Formula; Space group; System; Theory; Remark; E_vac − E_VBM [eV]
orthorhombic Gd3AlS6(110) surface; No. 36; -; r²SCAN; -; 5.15
rhombohedral YInS2(0001) surface; No. 166; -; r²SCAN+rVV10; -; 4.83
rhombohedral GeAs2Se4(0001) surface; No. 166; -; r²SCAN+rVV10; -; 5.37
orthorhombic niobium(IV) oxide(110) surface; No. 33; -; r²SCAN; -; 4.59
tetragonal GaAl3N4(102) surface; No. 121; -; r²SCAN; -; 5.79
cubic Ba2BiScO6(311) surface; No. 225; -; r²SCAN; -; 4.31
orthorhombic KSi3As2P(010) surface; No. 55; -; r²SCAN; -; 4.04
hexagonal Zr3N2F6(0001) surface; No. 189; -; r²SCAN; -; 7.19
trigonal BSF(0001) surface; No. 164; -; r²SCAN+rVV10; -; 8.67
monoclinic ZnBe2S3(010) surface; No. 9; -; r²SCAN; -; 6.51
orthorhombic SrCa2Ti2O7(100) surface; No. 36; -; r²SCAN; -; 4.66
monoclinic Al3MoO6(100) surface; No. 11; -; r²SCAN+U; -; 5.68
orthorhombic HfSnSe3(001) surface; No. 62; -; r²SCAN+rVV10; -; 5.36
orthorhombic VO[BO2F(OH)](100) surface; No. 19; -; r²SCAN+U+rVV10; -; 7.68
orthorhombic thulium sesquitelluride(100) surface; No. 70; -; r²SCAN; 4f levels left out; 5.26
monoclinic SrBi2O4(10-1) surface; No. 15; -; r²SCAN+U; -; 5.21
CsIn3Br6; Pnnm; (010) surface; r²SCAN+rVV10; -; 5.86
Tl2WO4; P-3m1; (0001) surface; r²SCAN+rVV10; -; 5.64
mullite-type Bi2Al4O9(010) surface; -; -; PBEsol; -; 5.61
rhombohedral BeB4ON4(11-20) surface; No. 160; -; r²SCAN; -; 5.78
CsSi2BO6; I41/acd; (100) surface; r²SCAN; -; 6.17
ZnInAsTe; Pmn21; (010) surface; r²SCAN+rVV10; -; 5.20
cubic K2BiPaO6(100) surface; No. 225; -; r²SCAN; -; 4.99
rhombohedral CsYS2(10-14) surface; No. 166; -; r²SCAN+rVV10; -; 4.53
RaCO3; Pbcm; (010) surface; r²SCAN+rVV10; -; 5.24
Na2ScInS4; R-3m; (01-18) surface; r²SCAN+rVV10; -; 5.48
cubic ScIn3O6(111) surface; No. 206; -; r²SCAN; -; 6.35
perovskite-type cadmium metagermanate(012) surface; -; -; r²SCAN; -; 6.99
NaGa3O5; C2/m; (100) surface; r²SCAN; -; 5.47
orthorhombic Pb3Hf2O10(510) surface; No. 60; -; r²SCAN; -; 7.24
triclinic Cs2Li2Ni3Mn2O6(AsO4)2(001) surface; No. 2; -; r²SCAN+U+rVV10; -; 4.25
orthorhombic RaSiSe3(001) surface; No. 62; -; r²SCAN; -; 5.11